Simulation summary

| crystal | symmetry | theory | result |
|---|---|---|---|
| Y$_3$Mn$_2$C$_6$ | #176 | DFT-r2SCAN | site moments (Y) -0.04 μB |
| UFe4P12 | Im-3 | DFT-r2SCAN | site moments (U) 1.91 μB |
| EuSeO$_3$ | #62 | DFT-r2SCAN | site moments (Eu) 6.76 μB |
| PaVI6 | P-31m | r²SCAN+U+rVV10 | site moments (Pa) 1.07 μB; site moments (V) 2.65 μB |